First-principles data

SnZn3Co2MgSi in P3m1, trigonal, 1 + 1 superlattice; AM05 (remark: doubtful: it includes the strain energy of another functional's geometry); ΔH_f -0.12 eV/atom
PdHf4 in I4/mmm, tetragonal; r2SCAN meta-GGA; ΔH_f -0.28 eV/atom